Computed values

1. Zn4Te3O in P-43m, no. 215: DFT (LDA) energy of mixing from ZnTe and ZnO in the F-43m structure 203.3 meV/atom